Calculated properties

Within OFR2, PdCu₄Sb (space group F4̄3m) (pressure: 8 GPa) is found to have a mean density of states in a window of roughly ±0.2 eV centred on EF of 0.379 states/eV per atom.

Ti2Tl (space group I4/mmm) was studied in DFT (LDA), where its mean density of states in a window of roughly ±0.2 eV centred on EF equals 0.878 states/eV per atom and its average band velocity magnitude at EF equals 2.725 10⁵ m/s.

AgAuSn (space group F4̄3m) was studied in r2SCAN-L, where its mean density of states in a window of roughly ±0.2 eV centred on EF equals 0.386 states/eV per atom and its average band velocity magnitude at EF equals 10.59 10⁵ m/s.

Within DFT (PBEsol), Ti₅TaAu₂ (space group P4̄m2) is found to have a mean density of states in a window of roughly ±0.2 eV centred on EF of 0.779 states/eV per atom, a Hill shear modulus of 89.53 GPa, an isotropic Young's modulus in the Voigt–Reuss–Hill (VRH) scheme of 227.5 GPa, a C11 of 313.3 GPa, a C12 of 88.97 GPa and a C13 of 90.37 GPa.